gas-phase reaction Al(C2H5)Cl2 → AlHCl2 + C2H4
functional: transition-state theory on ωB97M(2)//PBE0-D3(BJ) with Lindemann falloff
remark: the same calculation in ωB97M-V missed its lab check on main-group rates
log₁₀ of the unimolecular rate constant k_uni (s⁻¹) at 300 °C in 100 Pa of N2: -2.4

the aqueous oxidation of the In-As bond of In(OH)2(H2O)-AsH2 (a cluster model of InAs) by H2O2 with H3O⁺, 3 further explicit waters, etchant at 1 mol/L, its parts already together, multistep oxidation
functional: r²SCAN-D4/SMD//B3LYP-D4
remark: this method missed its lab check; includes the metal's uptake of water; the metal may hold too few waters
relative Gibbs energy of the pre-reactive complex (25 °C, separated reactants as zero): -64.2 kJ mol⁻¹
Gibbs energy of the first transition state relative to the separated reactants (As-O forms, O-O breaks and 2 H transfers, 25 °C): 4.4 kJ/mol
Gibbs energy of the first intermediate relative to the separated reactants (with the bond whole and no new group other than water on the metal after the oxidant has split, 25 °C): -308.6 kJ/mol
Gibbs free energy change from the isolated reactants to the second transition state (involving 2 H transfers) at 25 °C: -306.7 kJ mol⁻¹
Gibbs energy of the second intermediate relative to the separated reactants (with the bond whole and no new group other than water on the metal after the oxidant has split, 25 °C): -320.0 kJ/mol
TS3 free energy referenced to the free reactants (In-O bond making, 25 °C): -308.0 kJ mol⁻¹

breaking of the Si–N bond by an aqueous F⁻ ion in a Si(OSiH3)3-NHSiH3 cluster representing silicon oxynitride, 3 further explicit waters, etchant at 1 mol/L, associative path
functional: LC-ωPBE-D3(BJ)/SMD//B3LYP-D4
remark: this method missed its lab check; ωB97M-V's Si-N barriers are far below those from measured etch rates
free energy of activation ΔG_act (25 °C, max. rise from reactants or any prior minimum): 81.0 kJ mol⁻¹
base-10 logarithm of the per-bond Eyring rate in s⁻¹ at 25 °C and an etchant concentration of 1 mol L⁻¹: -1.4

solid InF3 (R-3c), etch reaction InF3(s) + PMe3(g) → InF3(PMe3)(g)
functional: HSE06-D3(BJ)//r²SCAN+rVV10
remark: only r2SCAN+rVV10 has a lab check's verdict
net reaction energy per atom removed: 1.61 eV